Simulation summary

WC run on BiInSe2 [R3m], neutral point defect V(Se) (site 1 of 2), 28-atom cell finished: calculated HOMO-LUMO gap = 0.073 eV
r2SCAN meta-GGA run on Ag4Au, (001) surface slab, about 10 Å thick ({100} on the underlying cubic axes), with Cu for the outermost Ag finished: work function Φ = 4.23 eV
DFT (PBEsol) run on Al4Au3IrLa2 [P-4m2], neutral point defect Ir(La), 30-atom cell, from the pure elements finished: E_f = 4.18 eV
r2SCAN meta-GGA run on Al4GaIn3N8 [P3m1], neutral point defect Li(i), 48-atom cell (remark: doubtful) finished: M_tot per cell = 0.125 Bohr magnetons, largest atomic spin magnetic moment = 0.009 Bohr magnetons
DFT-LDA run on SnAg3 [P63/mmc] finished: average DOS within approximately ±0.2 eV of the Fermi level = 0.270 states/eV per atom
DFT (PBEsol) run on 3R-copper aluminum oxide, point defect Bi(Cu), 1 in 13 (remark: doubtful) finished: calculated largest gap near E_F = 0.813 eV
r2SCAN meta-GGA run on CuAgGeSe3 [Cc] (remark: doubtful: the gap is so narrow that the bands may be crossed or inverted) finished: calculated bandgap = 0.09 eV
PET-MAD-S 1.6 (machine-learned potential) run on Ir3Pt [R-3m] finished: formation energy = 0.02 eV per atom
r2SCAN meta-GGA run on Mo5CrTa4C4N6 [Cm], middle pair (remark: doubtful: the cells may differ in a second way, such as a distortion that only some of them made, so their differences needn't come from the stated change) finished: defect–defect interaction energy (negative if attractive) = -0.753 eV
HSE06 hybrid DFT run on ordered Ga0.125Al0.875As [Amm2], neutral point defect V(As) (site 3 of 5), 64-atom cell finished: calculated largest gap near E_F = 1.290 eV, M_tot per cell = 1 Bohr magnetons, largest atomic spin magnetic moment = 0.094 Bohr magnetons
HSE06 hybrid DFT run on Ga2GeS [I-42d] finished: calculated largest gap near E_F = 1.567 eV, calculated HOMO-LUMO gap = 1.567 eV
vdW-DF2 run on beta-lead dioxide finished: calculated HOMO-LUMO gap = 0.000 eV